Calculated properties

Compound; Symmetry; Case; Theory; Remark; Result
orthorhombic ordered In0.6Ga0.4P0.4As0.6; Imm2, orthorhombic; -; DFT (PBEsol); doubtful: the gap is so narrow that the bands may be crossed or inverted; calculated bandgap energy 0.1 eV
In5As3Sb2; I-4m2; (100) surface, 4.4 Å film; DFT (PBEsol); -; E_surf 0.4 J/m2
monoclinic ordered Sc0.5Al0.25In0.25N(010) slab; Cm, monoclinic; 7.8 Å film; DFT (PBEsol); -; calculated bandgap energy 0.5 eV
CdI2-type PtO2; -; free-standing 2D crystal, 2 layers; DFT-LDA; -; directionally averaged hole effective mass (harmonic mean) 2.128 m0
orthorhombic NaBF4; -; neutral Na vacancy, 36-atom cell; DFT (PBEsol); doubtful; "total magnetization of the cell 0.308 μB; largest on-site spin moment 0.074 μB"
monoclinic Al2GaIn3P2As4; Pm, monoclinic; -; DFT (PBEsol); -; "calculated density 4.687 g/cm³; mean distance to the closest neighbouring atom 2.466 Å; lattice parameter a 7.115 Å; length of lattice vector b 4.106 Å; lattice constant c 10.06 Å; lattice angle β of the conventional cell 90.11 degrees"
tetragonal CuAu3(110) slab; P4/mmm, tetragonal; 8.1 Å film; rev-vdW-DF2; -; electronic density of states near the Fermi level (within about 0.2 eV) 0.317 states/eV per atom
rock-salt MgTe(110) slab; -; 8.4 Å film; DFT (PBEsol); -; E_vac − E_VBM 4.8 eV
monoclinic Pt2HfSe6; C2/m, monoclinic; -; MACE-MPA-0+D3(BJ) (machine-learned potential); -; lowest Γ-point phonon frequency excluding acoustic modes (imaginary reported as negative) 28.14 cm-1
trigonal AlNiCo; P3m1, trigonal; neutral Al vacancy, 27-atom cell, from the pure elements; DFT (PBEsol); -; formation energy E_f 1.4 eV
hexagonal ordered Al3Si0.5Ge0.5; P-6m2, hexagonal; -; TPSS; -; "electronic density of states near the Fermi level (within about 0.4 eV) 0.439 states/eV per atom; largest normal-mode wavenumber at the simulation cell's Brillouin-zone center 330.8 cm-1; Al3Ge–Al3Si mixing energy (P63/mmc endmembers as reference) 4.970 meV/atom"
double perovskite InAgCs2F6(110) slab; Fm-3m, cubic; 6.4 Å film; DFT-LDA; doubtful: it includes the strain energy of another functional's geometry; E_surf 0.4 J/m2
hexagonal NbSe2; P63/mmc, hexagonal; free-standing 2D crystal, 3 layers; PBE+D3(BJ); -; cleaving energy 0.7 J/m2
monoclinic BiYCd2O4Br2; Pm, monoclinic; -; MACE-MPA-0 (machine-learned potential); -; bulk modulus K 39 GPa
InGaAl2O6; R3; neutral In-on-Ga antisite, 40-atom cell, from the pure elements; DFT (PBE); doubtful: it includes the strain energy of another functional's geometry; formation energy E_f 1.5 eV
tetragonal BiNa(110) slab; P4/mmm, tetragonal; 9.6 Å film; DFT (PBEsol); -; electronic density of states near the Fermi level (within about 0.2 eV) 0.439 states/eV per atom